{"formula": "interstitial O at the coincidence interface of tetragonal WSi2(110) with Ti-terminated TiN(111)", "case": "one solute atom per 0.71 nm², matched at 4:9 surface cells, rotated by 0.2°, TiN strained by 1.2% and 0.4%", "xc": "GGA-PBEsol", "remark": "not checked against measurements; an idealized interface, with no sites tried inside the TiN", "ground-state-site segregation energy from an interstitial site in bulk WSi2 (negative if energetically favourable) [eV]": -3.80}